DFT results

compound, system, theory, remark, percent change in the distance between cation planes 1 and 2 with respect to the bulk (counting inward from each surface and averaging the two) [%], percent change in the distance between cation planes 2 and 3 with respect to the bulk (counting inward from each surface and averaging the two) [%], percent change in the distance between cation planes 3 and 4 with respect to the bulk (counting inward from each surface and averaging the two) [%], percent change in the distance between cation planes 4 and 5 with respect to the bulk (counting inward from each surface and averaging the two) [%]
"m-HfO2 (011) slab in vacuum (P21/c, 8 cation layers)", with 5 H2O taken up on each face per 37 Å² cell, r2SCAN+rVV10, not checked against measurements, 2.5, -0.7, 1.7, -0.4